Computed values

Compound & Symmetry & expt. & Method & Theoretical band gap [eV] \\
\hline
HfO$_4$Si & F$\bar{4}$3m, no. 216 & HfO4Si (amorphous): band gap 6.0 eV & QSGW & 8.8 \\